Computed values

PBE gives Ni3Co3Sn2 intermetallic [Pmm2] a formation energy of -0.02 eV/atom.

rSCAN predicts that AuCuSi4Sn4 [C2] (remark: doubtful: it includes the strain energy of another functional's geometry) has a formation energy of 0.25 eV/atom.

r2SCAN gives Ga4SeS3 [P3m1] (remark: doubtful: it includes the strain energy of another functional's geometry) a formation energy of -0.76 eV/atom.

PBE predicts that CaYScO4 [I4mm] has a formation energy of -3.20 eV/atom.